An O atom (bonded to 1 In, 1 Ga and 1 Zn; to 1 In, 1 Ga and 2 Zn without the defect; 2.60 Å from the defect) at interstitial H (charge -1; as a hydroxyl; nearest metals Zn at 2.2 Å, Zn at 2.4 Å, Zn at 2.4 Å, Ga at 2.6 Å and In at 2.9 Å) in amorphous In-Ga-Zn oxide (In:Ga:Zn = 1:1:4) was studied in r2SCAN (remark: such values missed their lab check; a learned potential made the glass; it may ionize in a larger cell; metals trap two of the electrons, and in HSE06 such forms are almost never as stable as charge +1), where its ¹⁷O QCC (C_Q) equals 4.45 MHz and its electric field gradient asymmetry parameter equals 0.34.
An O atom (bonded to 3 In; 2.86 Å from the defect) at interstitial H (charge +1; as a hydroxyl; nearest metals Zn at 2.4 Å, Zn at 2.5 Å, In at 2.7 Å, Ga at 3.5 Å and In at 3.6 Å) in a-InGaZnO4 at a low density of 5.24 g/cm³ was studied in LAK on r²SCAN geometries (remark: such values missed their lab check; a learned potential made the glass), where its ¹⁷O QCC (C_Q) equals 4.95 MHz.
An O atom (bonded to 1 In and 2 Ga at 1.86 to 2.24 Å) in a-In–Ga–Zn–O with cation ratio In:Ga:Zn = 1:2:1 (defect-free, quenched sample 2) was studied in r2SCAN (remark: such values missed their lab check; a learned potential made the glass), where its ¹⁷O QCC (C_Q) equals 4.66 MHz and its electric field gradient asymmetry parameter equals 0.53.
Within r2SCAN, an O atom (bonded to 3 In; to 4 In without the defect; 3.38 Å from the defect) at an O vacancy holding one H (charge -1; as H on metal; the missing O was bonded to 2 In and 2 Ga; nearest metals In at 2.0 Å, In at 2.3 Å, Ga at 2.3 Å, Ga at 2.3 Å and In at 2.9 Å) in a-In–Ga–Zn–O with cation ratio In:Ga:Zn = 3:2:1 (remark: such values missed their lab check; a learned potential made the glass; it may ionize in a larger cell; metals trap two of the electrons, and in HSE06 such forms are almost never as stable as charge +1) is found to have a ¹⁷O QCC (C_Q) of 4.08 MHz and an electric field gradient asymmetry parameter of 0.34.
An O atom (bonded to 2 In, 1 Ga and 1 Zn at 1.89 to 2.27 Å) in amorphous In-Ga-Zn oxide (In:Ga:Zn = 5:1:3) (defect-free, quenched sample 3) was studied in r2SCAN (remark: such values missed their lab check; a learned potential made the glass), where its ¹⁷O QCC (C_Q) equals 2.03 MHz and its electric field gradient asymmetry parameter equals 0.39.
An O atom (bonded to 2 In and 2 Zn; 3.26 Å from the defect) at interstitial H (charge -1; as a hydroxyl; nearest metals Zn at 2.3 Å, Zn at 2.4 Å, Zn at 2.4 Å, Zn at 2.5 Å and In at 2.8 Å) in amorphous In-Zn oxide (In:Zn = 1:5) was studied in r2SCAN (remark: such values missed their lab check; a learned potential made the glass; it may ionize in a larger cell; metals trap two of the electrons, and in HSE06 such forms are almost never as stable as charge +1), where its ¹⁷O QCC (C_Q) equals 3.12 MHz and its electric field gradient asymmetry parameter equals 0.81.
Within r2SCAN, an O atom (bonded to 3 Ga; 2.77 Å from the defect) at an O vacancy holding one H (charge -1; as H on metal; the missing O was bonded to 2 Ga and 1 Zn; nearest metals Ga at 1.3 Å, Ga at 2.0 Å, Zn at 2.1 Å, Ga at 3.1 Å and Ga at 3.3 Å) in non-crystalline Ga-Zn oxide of metal composition Ga:Zn = 2:1 (remark: such values missed their lab check; a learned potential made the glass; metals trap two of the electrons, and in HSE06 such forms are almost never as stable as charge +1) is found to have a ¹⁷O QCC (C_Q) of 6.28 MHz and an electric field gradient asymmetry parameter of 0.27.
Within HSE06 on r²SCAN geometries, an O atom (bonded to 2 In and 1 Ga; 3.08 Å from the defect) at an O vacancy (charge +2; the missing O was bonded to 4 In; nearest metals In at 2.0 Å, In at 2.3 Å, In at 2.4 Å, In at 2.4 Å and Ga at 3.3 Å) in a-In–Ga–Zn–O with cation ratio In:Ga:Zn = 3:1:2 (remark: such values missed their lab check; a learned potential made the glass; includes a lasting rearrangement of the glass) is found to have a ¹⁷O QCC (C_Q) of 4.93 MHz.
An O atom (bonded to 2 In and 2 Zn at 1.86 to 2.17 Å) in a-In–Ga–Zn–O with cation ratio In:Ga:Zn = 1:1:2 (defect-free, quenched sample 4) was studied in r2SCAN (remark: such values missed their lab check; a learned potential made the glass), where its ¹⁷O QCC (C_Q) equals 1.84 MHz and its electric field gradient asymmetry parameter equals 0.51.
An O atom (bonded to 2 In and 2 Ga; 3.35 Å from the defect) at interstitial H (charge +1; as a hydroxyl; nearest metals In at 2.7 Å, In at 2.7 Å, In at 2.7 Å, Ga at 3.0 Å and In at 3.3 Å) in non-crystalline In-Ga oxide of metal composition In:Ga = 1:1 was studied in LAK on r²SCAN geometries (remark: such values missed their lab check; a learned potential made the glass), where its ¹⁷O QCC (C_Q) equals -1.15 MHz.
An O atom (bonded to 3 In and 1 Ga; 2.67 Å from the defect) at interstitial H (charge +1; as a hydroxyl; nearest metals In at 2.5 Å, In at 2.7 Å, Ga at 2.7 Å, In at 2.8 Å and In at 2.9 Å) in a-In–Ga–Zn–O with cation ratio In:Ga:Zn = 10:1:1 was studied in r2SCAN (remark: such values missed their lab check; a learned potential made the glass; includes a lasting rearrangement of the glass), where its ¹⁷O QCC (C_Q) equals -2.02 MHz and its electric field gradient asymmetry parameter equals 0.79.
Within HSE06 on r²SCAN geometries, an O atom (bonded to 1 In, 1 Ga and 2 Zn; to 1 Ga and 2 Zn without the defect; 3.69 Å from the defect) at an O vacancy holding one H (charge -1; as H on metal; the missing O was bonded to 2 Ga and 1 Zn; nearest metals Zn at 1.9 Å, Ga at 2.0 Å, Ga at 2.7 Å, Ga at 3.2 Å and In at 3.4 Å) in a-In–Ga–Zn–O with cation ratio In:Ga:Zn = 1:3:2 (remark: such values missed their lab check; a learned potential made the glass; metals trap two of the electrons, and in HSE06 such forms are almost never as stable as charge +1) is found to have a ¹⁷O QCC (C_Q) of 2.10 MHz.
An O atom (bonded to 4 In; 3.05 Å from the defect) at interstitial H (charge -1; as a hydroxyl; nearest metals Ga at 2.4 Å, In at 2.7 Å, In at 2.8 Å, In at 2.8 Å and In at 3.2 Å) in amorphous In-Ga oxide (In:Ga = 2:1) was studied in HSE06 on r²SCAN geometries (remark: such values missed their lab check; a learned potential made the glass; it may ionize in a larger cell; metals trap two of the electrons, and in HSE06 such forms are almost never as stable as charge +1), where its ¹⁷O QCC (C_Q) equals 3.04 MHz.
An O atom (bonded to 2 In and 2 Zn; 3.09 Å from the defect) at interstitial H (charge -1; as H on metal; nearest metals In at 1.8 Å, Zn at 1.9 Å, Ga at 2.7 Å, In at 2.9 Å and In at 3.3 Å) in amorphous In-Ga-Zn oxide (In:Ga:Zn = 3:1:1) was studied in HSE06 on r²SCAN geometries (remark: such values missed their lab check; a learned potential made the glass; usually not the lowest form at this charge), where its ¹⁷O QCC (C_Q) equals 3.16 MHz.
An O atom (bonded to 2 In, 1 Ga and 1 Zn at 1.92 to 2.53 Å) in amorphous In-Ga-Zn oxide (In:Ga:Zn = 4:1:1) (defect-free, quenched sample 4) was studied in HSE06 on r²SCAN geometries (remark: such values missed their lab check; a learned potential made the glass), where its ¹⁷O QCC (C_Q) equals 3.07 MHz.
Within r2SCAN, an O atom (bonded to 4 In at 2.09 to 2.39 Å) in a-In–Ga–Zn–O with cation ratio In:Ga:Zn = 2:2:1 (defect-free, quenched sample 7) (remark: such values missed their lab check; a learned potential made the glass) is found to have a ¹⁷O QCC (C_Q) of -1.08 MHz and an electric field gradient asymmetry parameter of 0.23.
An O atom (bonded to 1 Ga and 3 Zn; 3.50 Å from the defect) at interstitial H (charge -1; as H on metal; nearest metals Zn at 1.6 Å, Zn at 1.7 Å, Ga at 2.8 Å, Zn at 3.3 Å and Ga at 3.3 Å) in a-In–Ga–Zn–O with cation ratio In:Ga:Zn = 2:1:2 was studied in LAK on r²SCAN geometries (remark: such values missed their lab check; a learned potential made the glass; usually not the lowest form at this charge), where its ¹⁷O QCC (C_Q) equals 3.83 MHz.
An O atom (bonded to 3 In; 3.23 Å from the defect) at interstitial H (charge -1; as a hydroxyl; nearest metals Zn at 2.4 Å, Ga at 2.9 Å, In at 2.9 Å, In at 2.9 Å and In at 3.0 Å) in a-In–Ga–Zn–O with cation ratio In:Ga:Zn = 2:1:1 was studied in r2SCAN (remark: such values missed their lab check; a learned potential made the glass; it may ionize in a larger cell; metals trap two of the electrons, and in HSE06 such forms are almost never as stable as charge +1; the sign means little, as η is near 1), where its ¹⁷O QCC (C_Q) equals 4.43 MHz and its electric field gradient asymmetry parameter equals 0.92.
Within LAK on r²SCAN geometries, an O atom (bonded to 1 Ga and 3 Zn at 1.86 to 2.19 Å) in non-crystalline Ga-Zn oxide of metal composition Ga:Zn = 1:5 (defect-free, quenched sample 1) (remark: such values missed their lab check; a learned potential made the glass) is found to have a ¹⁷O QCC (C_Q) of -2.04 MHz.
An O atom (bonded to 2 In and 1 Ga; 3.66 Å from the defect) at an O vacancy (charge +2; the missing O was bonded to 2 In and 2 Ga; nearest metals In at 2.1 Å, Ga at 2.4 Å, Ga at 2.5 Å, In at 2.5 Å and Ga at 3.6 Å) in amorphous In-Ga oxide (In:Ga = 1:2) was studied in LAK on r²SCAN geometries (remark: such values missed their lab check; a learned potential made the glass), where its ¹⁷O QCC (C_Q) equals 3.36 MHz.
Within r2SCAN, an O atom (bonded to 3 In and 1 Zn at 2.06 to 2.17 Å) in non-crystalline In-Zn oxide of metal composition In:Zn = 1:1 (defect-free, quenched sample 1) (remark: such values missed their lab check; a learned potential made the glass) is found to have a ¹⁷O QCC (C_Q) of -2.78 MHz and an electric field gradient asymmetry parameter of 0.63.
Within HSE06 on r²SCAN geometries, an O atom (bonded to 1 In and 3 Zn; 3.04 Å from the defect) at an O vacancy (charge 0; the missing O was bonded to 1 In and 3 Zn; nearest metals In at 1.5 Å, Zn at 1.8 Å, Zn at 1.9 Å, Zn at 2.6 Å and Zn at 3.0 Å) in a-In–Ga–Zn–O with cation ratio In:Ga:Zn = 5:1:6 (remark: such values missed their lab check; a learned potential made the glass) is found to have a ¹⁷O QCC (C_Q) of -3.75 MHz.
Within r2SCAN, an O atom (bonded to 3 Ga; 2.42 Å from the defect) (the higher in coupling of 2 such) at an O vacancy holding one H (charge -1; as H on metal; the missing O was bonded to 3 Ga; nearest metals Ga at 1.3 Å, Ga at 1.8 Å, Ga at 2.5 Å, Ga at 3.0 Å and Ga at 3.1 Å) in amorphous Ga2O3 (remark: such values missed their lab check; a learned potential made the glass; metals trap two of the electrons, and in HSE06 such forms are almost never as stable as charge +1) is found to have a ¹⁷O QCC (C_Q) of 5.75 MHz and an electric field gradient asymmetry parameter of 0.33.
Within HSE06 on r²SCAN geometries, an O atom (bonded to 1 In, 1 Ga and 2 Zn at 1.84 to 2.19 Å) (the higher in coupling of 2 such) in amorphous In-Ga-Zn oxide (In:Ga:Zn = 2:1:3) (defect-free, quenched sample 2) (remark: such values missed their lab check; a learned potential made the glass) is found to have a ¹⁷O QCC (C_Q) of 2.24 MHz.
Within r²SCAN with semicore states, an O atom (bonded to 4 In at 2.08 to 2.36 Å) in amorphous form of In2O3 (defect-free, quenched sample 2) (remark: such values missed their lab check; a learned potential made the glass) is found to have a ¹⁷O QCC (C_Q) of 2.49 MHz.
Within r2SCAN, an O atom (bonded to 3 In and 1 Zn; 3.49 Å from the defect) at interstitial H (charge -1; as H on metal; nearest metals Zn at 1.7 Å, In at 1.8 Å, Zn at 3.0 Å, In at 3.2 Å and In at 3.3 Å) in non-crystalline In-Zn oxide of metal composition In:Zn = 2:1 (remark: such values missed their lab check; a learned potential made the glass; usually not the lowest form at this charge) is found to have a ¹⁷O QCC (C_Q) of -1.82 MHz and an electric field gradient asymmetry parameter of 0.59.
An O atom (bonded to 1 In and 2 Ga; 3.36 Å from the defect) at an O vacancy (charge 0; the missing O was bonded to 1 In and 2 Ga; nearest metals Ga at 1.6 Å, Ga at 1.7 Å, In at 2.0 Å, Ga at 3.0 Å and Ga at 3.3 Å) in a-In–Ga–Zn–O with cation ratio In:Ga:Zn = 1:4:1 was studied in HSE06 on r²SCAN geometries (remark: such values missed their lab check; a learned potential made the glass), where its ¹⁷O QCC (C_Q) equals 4.19 MHz.
An O atom (bonded to 4 Ga; 3.13 Å from the defect) at an O vacancy holding one H (charge -1; as H on metal; the missing O was bonded to 3 Ga; nearest metals Ga at 1.3 Å, Ga at 2.0 Å, Ga at 2.4 Å, Ga at 3.0 Å and Ga at 3.5 Å) in non-crystalline Ga-Zn oxide of metal composition Ga:Zn = 5:1 was studied in LAK on r²SCAN geometries (remark: such values missed their lab check; a learned potential made the glass; metals trap two of the electrons, and in HSE06 such forms are almost never as stable as charge +1), where its ¹⁷O QCC (C_Q) equals 2.27 MHz.
Within r²SCAN with semicore states, an O atom (bonded to 4 In at 2.15 to 2.34 Å) in amorphous In-Zn oxide (In:Zn = 5:1) (defect-free, quenched sample 2) (remark: such values missed their lab check; a learned potential made the glass) is found to have a ¹⁷O QCC (C_Q) of 3.27 MHz.
An O atom (bonded to 2 In and 1 Zn; to 2 In and 2 Zn without the defect; 2.30 Å from the defect) at an O vacancy holding two H (charge +2; as one H on metal and a hydroxyl; the missing O was bonded to 3 In and 1 Zn; nearest metals Zn at 2.1 Å, In at 2.1 Å, In at 2.2 Å, In at 2.7 Å and Zn at 2.8 Å) in non-crystalline In-Zn oxide of metal composition In:Zn = 1:3 was studied in r2SCAN (remark: such values missed their lab check; a learned potential made the glass; the sign means little, as η is near 1), where its ¹⁷O QCC (C_Q) equals 2.72 MHz and its electric field gradient asymmetry parameter equals 0.92.
An O atom (bonded to 2 Ga and 1 Zn; to 2 Ga and 2 Zn without the defect; 2.45 Å from the defect) at an O vacancy holding one H (charge +1; as H on metal; the missing O was bonded to 1 Ga and 3 Zn; nearest metals Ga at 1.8 Å, Zn at 1.9 Å, Zn at 2.4 Å, Zn at 3.0 Å and Zn at 3.2 Å) in non-crystalline Ga-Zn oxide of metal composition Ga:Zn = 1:2 was studied in HSE06 on r²SCAN geometries (remark: such values missed their lab check; a learned potential made the glass), where its ¹⁷O QCC (C_Q) equals 5.68 MHz.
An O atom (bonded to 4 Ga at 1.87 to 2.15 Å) in non-crystalline In-Ga oxide of metal composition In:Ga = 1:5 (defect-free, quenched sample 1) was studied in HSE06 on r²SCAN geometries (remark: such values missed their lab check; a learned potential made the glass), where its ¹⁷O QCC (C_Q) equals 3.77 MHz.